formula	symmetry	theory	remark	maximum local magnetic moment [μB]	net magnetization [T]	modulus of the electron spin polarization P(E$_{F}$) [%]
Ce$_{12}$CsO$_{24}$	#148	r2SCAN	the magnetic order is undecided	0.13	0.02	92